First-principles data

According to r2SCAN meta-GGA, Na$_{2}$CdSe$_{2}$ (Cmc2$_{1}$) has a high-frequency dielectric constant ε$_{∞}$ (r2SCAN) of 4.99.

At the r2SCAN meta-GGA level, LiPbOBr (Pnma) shows a high-frequency dielectric constant ε$_{∞}$ (r2SCAN) of 3.98.

At the r2SCAN meta-GGA level, Li2RbSbS4 (I-42m) shows a high-frequency dielectric constant ε$_{∞}$ (r2SCAN) of 4.03.

At the r2SCAN meta-GGA level, double perovskite NaBa$_{2}$ReO$_{6}$ shows a high-frequency dielectric constant ε$_{∞}$ (r2SCAN) of 4.10.

According to r2SCAN meta-GGA, Li$_{7}$N$_{2}$Cl (R$\bar{3}$m) has a high-frequency dielectric constant ε$_{∞}$ (r2SCAN) of 4.17.

At the r2SCAN meta-GGA level, RbLiSi$_{2}$O$_{5}$ (Pca2$_{1}$) shows a high-frequency dielectric constant ε$_{∞}$ (r2SCAN) of 2.45.

At the r2SCAN meta-GGA level, IrTeBr (C2/m) shows a high-frequency dielectric constant ε$_{∞}$ (r2SCAN) of 8.98.

According to r2SCAN meta-GGA, RaSr2SeBr4 (I4/mcm) has a high-frequency dielectric constant ε$_{∞}$ (r2SCAN) of 3.93.

According to r2SCAN meta-GGA, LuOCl (R$\bar{3}$m) has a high-frequency dielectric constant ε$_{∞}$ (r2SCAN) of 3.52.

According to r2SCAN meta-GGA, KSi (I$\bar{4}$3m) has a high-frequency dielectric constant ε$_{∞}$ (r2SCAN) of 3.49.

Measurements on CuAl0.5Ga0.5Se2 (alloy, I-42d) find an electronic permittivity of 5.44 (single crystal, along c, from reflectivity at 3000-4000 cm-1, infrared reflectivity). At the r2SCAN meta-GGA level, Cu2GaAlSe4 (I-4) shows a high-frequency dielectric constant ε$_{∞}$ (r2SCAN) of 8.07.

According to r2SCAN meta-GGA, Ba2MgTeO6 (Fm-3m) has a high-frequency dielectric constant ε$_{∞}$ (r2SCAN) of 3.73.

At the r2SCAN meta-GGA level, LiCu2VO4 (Pc) shows a high-frequency dielectric constant ε$_{∞}$ (r2SCAN) of 7.34.

At the r2SCAN meta-GGA level, SrCeN2 (Pmmm) shows a high-frequency dielectric constant ε$_{∞}$ (r2SCAN) of 9.73.

At the r2SCAN meta-GGA level, K$_{2}$ThCl$_{6}$ (P$\bar{3}$) shows a high-frequency dielectric constant ε$_{∞}$ (r2SCAN) of 2.78.

According to r2SCAN meta-GGA, Be$_{3}$H$_{4}$ClF (P1) has a high-frequency dielectric constant ε$_{∞}$ (r2SCAN) of 2.43.

At the r2SCAN meta-GGA level, CdRh$_{2}$Se$_{4}$ (Fd$\bar{3}$m) shows a high-frequency dielectric constant ε$_{∞}$ (r2SCAN) of 14.07.

At the r2SCAN meta-GGA level, NaGe2N3 (Imm2) shows a high-frequency dielectric constant ε$_{∞}$ (r2SCAN) of 4.83.

According to r2SCAN meta-GGA, clinocervantite (SbO$_{2}$) has a high-frequency dielectric constant ε$_{∞}$ (r2SCAN) of 4.73.

At the r2SCAN meta-GGA level, CsAcSiS$_{4}$ (P2$_{1}$2$_{1}$2$_{1}$) shows a high-frequency dielectric constant ε$_{∞}$ (r2SCAN) of 4.08.

According to r2SCAN meta-GGA, RbMgHfF$_{7}$ (Cmcm) has a high-frequency dielectric constant ε$_{∞}$ (r2SCAN) of 2.16.

At the r2SCAN meta-GGA level, K$_{2}$NaAlP$_{2}$ (Ibam) shows a high-frequency dielectric constant ε$_{∞}$ (r2SCAN) of 5.21.

According to r2SCAN meta-GGA, Li$_{5}$AlS$_{4}$ (Pmmn) has a high-frequency dielectric constant ε$_{∞}$ (r2SCAN) of 3.64.

According to r2SCAN meta-GGA, PbCuSeF (P4/nmm) has a high-frequency dielectric constant ε$_{∞}$ (r2SCAN) of 9.45.

At the r2SCAN meta-GGA level, Mg3Sc2Si3O12 (I-42d) shows a high-frequency dielectric constant ε$_{∞}$ (r2SCAN) of 3.21.

At the r2SCAN meta-GGA level, KAuF$_{4}$ (I4/mcm) shows a high-frequency dielectric constant ε$_{∞}$ (r2SCAN) of 2.28.

At the r2SCAN meta-GGA level, CsNaCdO2 (C2/m) shows a high-frequency dielectric constant ε$_{∞}$ (r2SCAN) of 3.72.

At the r2SCAN meta-GGA level, Na2AgBr3 (P-3m1) shows a high-frequency dielectric constant ε$_{∞}$ (r2SCAN) of 3.38.

At the r2SCAN meta-GGA level, RbNaSiF$_{6}$ (P4$_{2}$/mmc) shows a high-frequency dielectric constant ε$_{∞}$ (r2SCAN) of 1.82.

At the r2SCAN meta-GGA level, Ba$_{2}$OTe (P4/nmm) shows a high-frequency dielectric constant ε$_{∞}$ (r2SCAN) of 4.84.

According to r2SCAN meta-GGA, elpasolite K2NaScF6 (Fm-3m) has a high-frequency dielectric constant ε$_{∞}$ (r2SCAN) of 2.03.

According to r2SCAN meta-GGA, HgPt$_{2}$I$_{6}$ (C2/m) has a high-frequency dielectric constant ε$_{∞}$ (r2SCAN) of 5.99.